Calculations on tetrakis(dimethylamido)hafnium adsorbed on a full inhibitor layer of ethanol (bound by EtOH + OH* → C2H5O* + H2O; 4.5 per nm²), less one molecule per cell, on hydroxylated m-ZrO₂(1̄11) surface (4.5 bridging OH/nm²) (A = 1.33 nm² per cell) with transition-state theory on r2SCAN+rVV10 (remark: not checked against measurements; with estimated vibrations) yield a Arrhenius activation energy of molecular desorption (250 °C) of 1.12 eV, a log10 of the prefactor of molecular desorption in s⁻¹ (250 °C) of 22.7, a log10 of the rate constant of molecular desorption in s⁻¹ (150 °C) of 9.4 and a log10 of the rate constant of molecular desorption in s⁻¹ (250 °C) of 11.9.
Calculations on the reaction TiCp2* + H* → Ti(Cp)* + CpH* on Si-terminated C54-TiSi2(111) with harmonic transition-state theory on RPBE//rev-vdW-DF2 (remark: the saddle is only one stage's, and another may be higher; DFT didn't follow the whole path) yield a log10 of the forward rate constant in s⁻¹ (200 °C, per site at unit coverages) of -7.9, a log10 of the forward rate constant in s⁻¹ (300 °C, per site at unit coverages) of -4.5, a log10 of the forward rate constant in s⁻¹ (400 °C, per site at unit coverages) of -2.0 and a log10 of the backward rate constant in s⁻¹ (300 °C, per site at unit coverages) of -6.8.
Calculations on a carbon–hydrogen defect pair (C_O–Hᵢ) in beta-gallium sesquioxide (S = 1/2 center of charge 0 and roughly Cs symmetry, on the O site coordinated by 3 Ga at 1.91 Å on average) with hybrid DFT (HSE06) (remark: this charge is never the stable one) yield a net spin on all the C atoms of 0.62 electrons, a net spin on all the Ga atoms of 0.11 electrons, a net spin on all the H atoms of 0.05 electrons and a net spin on all the O atoms of 0.22 electrons.
With ωB97M-V/C-PCM//B3LYP-D4, we obtain for the aqueous cleavage of the Si-Cl bond of Si(OSiH3)3-Cl (a cluster model of SiO2 with leftover Cl) by acid hydrolysis with H3O⁺ (1 M etchant, 3 more waters treated explicitly, associative channel) (remark: this method missed its lab check; the change with temperature is unreliable; probably too high, as the hydronium must stay beside the bond) a log10 of the Eyring rate per bond in s⁻¹ (80 °C, 1 mol/L of etchant) of -2.5 and a log10 of the Eyring rate per bond in s⁻¹ (160 °C, 1 mol/L of etchant) of -1.8.